{"formula": "A15 W", "experimental value": "band gap = 0 eV (β, a metal, no gap)", "xc": "HSEsol", "theoretical bandgap [eV]": 0.00}